Task: estimate the RPBE ΔSCF on r²SCAN+rVV10 geometries result for a surface Cu atom (bonded to 9 Cu, and to C of the adsorbate; 0.1 Å above the adsorbate-free surface's top heavy atom; one of 2 alike) beside intact adsorbed C2F4 on Cu(111) (clean surface) (surface coverage 1.14 nm⁻²) (remark: its lab check passed, but had no case like this).
Answer: Cu 2p3/2 core-electron binding energy (CEBE) from EF on a scale anchored to one measured line 932.87 eV and XPS chemical shift of Cu 2p3/2 from the substrate component 0.06 eV